According to PBE0-D3(BJ)//ωB97X-D3(BJ), the gas-phase ion-pair formation e⁻ + CFCl → CF⁺ + Cl⁻ + e⁻ (remark: not checked against measurements) has a thermochemical threshold energy at 0 K of 9.33 eV.
According to r²SCAN on r²SCAN+rVV10 geometries, the reaction Si-CH3 + NH3 → Si-NH2 + CH4 of one molecule with one Si-CH3 bond in organosilicate glass (SiCOH) with one methyl group to three Si (modelled as Si30C10O55H30) (at one 1.83 Å bond picked for a low transition state, with the attacked Si bonded to 3 O and 1 C, and the leaving C to 3 H and 1 Si at angles of 110°, 111° and 112° to the bond) (remark: not checked against measurements; the glass is a bond-switching model) has an energy of the molecule beside the bond before it reacts (relative to the free gas and the empty glass) of 0.29 eV.
At the B3LYP-D4/C-PCM level, the fourth transition state in the aqueous cleavage of the Si-O bond of SiF3-OB(OH)2 (a cluster model of borosilicate glass) by water (3 further explicit waters, in pure water, associative path; at this point: Si-O breaks) shows a Si-O distance (bond to the leaving group) of 2.162 Å and a magnitude of the imaginary frequency of 106 cm-1.
At the GGA-PBEsol level, the band of the rock of AsH2 bonded to Ge (one mode per cell) at the reacting site after the step AsH3(g) → AsH2* + H* (at neighbouring atoms of two dimers in one row (bare Ge and bare Ge)) on pristine Si(001)(2×1) (2.4 nm² surface cell) (remark: the product may have lower forms) shows a harmonic wavenumber of 592 cm-1.
At the HSE06 ΔSCF on r²SCAN geometries level, Ge on Si's site next to a vacancy of N in beta-Si3N4 in P63/m (charge -1, on the N site with 3 Si at 1.73 to 1.74 Å, atom: Si with 3 N at 1.73 to 1.80 Å, 1.7 Å from the defect) (remark: such values missed their lab check; the frozen core may make Si's shifts 10 to 20% too large) shows a core-level Si 2p binding-energy shift (relative to the perfect crystal) of -1.50 eV.
According to r²SCAN+rVV10//rev-vdW-DF2, the reaction Al(CH3CH(CH2)CH3)Br2* → AlBr2* + CH3CH(CH2)CH3* on Al/Sc-terminated Al3Sc(111) (remark: this method puts whole depositions too far uphill) has a reaction energy (each species adsorbed separately) of 0.32 eV.
According to r²SCAN+rVV10, a Mo atom (bonded to 6 F, and to O of the surface) of intact adsorbed MoF6 on bare (0001) surface of α-Al2O3 (coverage = 0.73/nm2) (remark: partly dissociated, with a bond stretched by over 18%; at best metastable, as a reacted form is lower; a bond of the surface opens) has a shortest bond length Mo-F of 1.82 Å, a longest bond length Mo-F of 2.28 Å, a bond length Mo-O (to the surface) of 1.84 Å and a height above the adsorbate-free surface's top heavy atom of 2.5 Å.
According to PBEsol (partly with r²SCAN force constants) + T-matrix and Boltzmann transport, a Zn interstitial in diamond (carbon) (+2 charge state, 1 × 10²⁰ defects per cm³, excluding phonon scattering by free carriers) (remark: the same calculation in r2SCAN missed its lab check on dopants that give free carriers; from a small supercell, whose images affect the defect strongly) has a mean phonon-defect scattering rate (4 THz) of 1300 ns⁻¹, a mean phonon-defect scattering rate (6 THz) of 92 ns⁻¹, a mean phonon-defect scattering rate (8 THz) of 67 ns⁻¹, a mean phonon-defect scattering rate (12 THz) of 210 ns⁻¹, a mean phonon-defect scattering rate (16 THz) of 260 ns⁻¹ and a mean phonon-defect scattering rate (24 THz) of 200 ns⁻¹.
According to CCSD(T)//ωB97X-D3(BJ), electron-induced dipolar dissociation (DD) of an isolated YH molecule into Y⁺ and H⁻ (remark: not checked against measurements; a ground state's spin is unsure) has a thermochemical threshold energy at 0 K of 8.24 eV.
At the HSE06 (relaxed in HSE06) level, nitrogen substituting for oxygen in amorphous indium zinc oxide with In:Zn = 1:3 (at an O site with original Zn–O bonds of 1.92 and 2.15 Å and In–O bonds of 2.17 and 2.43 Å) (remark: a learned potential made the glass; not checked against measurements, and a related check on crystals missed; one site in one model; includes a lasting rearrangement of the glass) shows a transition level below conduction band (+1/0) of 0.57 eV, a transition level below conduction band (0/-1) of 0.99 eV, a transition level above valence band (+1/-1) of 1.35 eV, a transition level above valence band (+1/0) of 1.56 eV and a transition level above valence band (0/-1) of 1.14 eV.
At the LAK on r²SCAN geometries level, an O atom (bonded to 1 Ga and 2 Zn at 1.83 to 1.94 Å) in amorphous Ga-Zn-O with Ga:Zn = 1:5 (defect-free quenched configuration #1) (remark: such values missed their lab check; a learned potential made the glass) shows a quadrupole coupling C_Q of ¹⁷O of 4.88 MHz.
According to ωB97M-V//r²SCAN+rVV10, the reaction O-H* + Ru(EtCp)2 → O-Ru(EtCp)* + EtCpH (Ru(EtCp)2 = bis(ethylcyclopentadienyl)ruthenium) at a full inhibitor layer of bis(dimethylamino)dimethylsilane (bound by SiMe2(NMe2)2 + H* → SiC4H12N* + C2H7N; 1.7 per nm²) on amorphous HfO2 with 6.7 OH per nm² (1.19 nm² cell) (remark: not checked against measurements; a surface atom is drawn up, over an unknown barrier; an unconfirmed saddle; one patch of a glass that a learned potential made) has a transition-state energy (relative to the separated reactants) of 3.34 eV, an activation barrier (from the adsorbed state) of 4.27 eV and a shift of the transition-state energy by the inhibitor (inhibited less uninhibited surface, each at its best site) of 2.43 eV.
According to HSE06-D3(BJ)//r²SCAN+rVV10, the etch step (*O)2SiF(OH) + HF(g) → (*O)SiF2(OH) + *OH (HF breaking the Si-O back bond) on α-quartz SiO2(0001) with 9.7 Q2 silanols (OH groups) per nm² (1.44 nm² supercell) (remark: r2SCAN+rVV10 missed its lab check on barriers) has an activation barrier (from the adsorbed state) of 1.75 eV, a transition-state energy (relative to the separated reactants) of 1.23 eV and a reverse barrier of 1.20 eV.
At the rev-vdW-DF2 level, the reaction WCl5(g) + 9/2 SiH3N(CH3)2(g) → WSi2(s) + 9/2 HN(CH3)2(g) + 5/2 SiCl2(g) + 9/2 H2(g) (remark: this method missed its lab check, putting depositions too far uphill) shows an electronic reaction energy of 0.07 eV, a reaction free energy with each gas at 1 bar (200 °C) of -3.43 eV, a reaction free energy with each gas at 1 bar (300 °C) of -4.15 eV and a reaction free energy with each gas at 1 bar (400 °C) of -4.87 eV.
According to B2GP-PLYP-D3(BJ)//ωB97X-D3(BJ), the gas-phase dissociation CH2=CF → C2HF + H (parent molecule: 1-fluorovinyl radical) (remark: not checked against measurements) has a bond dissociation energy at 0 K of 2.10 eV.
According to PBEsol on HSE06 geometries, an O vacancy (charge 0; 4.0 Å into the amorphous SiO2 from the interface; nearest its centre are Si at 1.3 Å, Si at 1.4 Å and O at 2.1 Å) in a stack of SiO2 on Si3N4 (remark: atoms' shifts narrowly missed their lab check; one small model of the interface) has an initial-state O 1s binding-energy shift caused by the defect (one atom 2.6 Å from the defect's centre) of -0.08 eV, an initial-state O 1s binding-energy shift caused by the defect (one atom 2.7 Å from the defect's centre) of -0.10 eV, an initial-state Si 2p binding-energy shift caused by the defect (one atom 3.3 Å from the defect's centre) of -0.02 eV, an initial-state O 1s binding-energy shift caused by the defect (one atom 3.3 Å from the defect's centre) of -0.05 eV, an initial-state Si 2p binding-energy shift caused by the defect (one atom 3.7 Å from the defect's centre) of 0.06 eV and an initial-state Si 2p binding-energy shift caused by the defect (one atom 3.9 Å from the defect's centre, the lower in value of 2 sorts there) of -0.01 eV.